First-principles data

monoclinic Li2FeCr3O8 (lithium iron chromium oxide) [#9] by r2SCAN => magnetic moment 0.14 μB per atom
orthorhombic Zr-Nb-Ga compound Zr3Nb3Ga2 [#25] by PET-MAD-S 1.6 (machine-learned potential) => frequency of the lowest Γ-point optical mode (negative values denote imaginary frequencies) 80.89 cm^-1
tetragonal BaAl2SnO6 (barium aluminum tin oxide) [#121] by revTPSS => average electron effective mass 0.23 m₀
orthorhombic Ag-Cu-Bi compound Ag2CuBi [#25] by PBE => E_form 0.13 eV per atom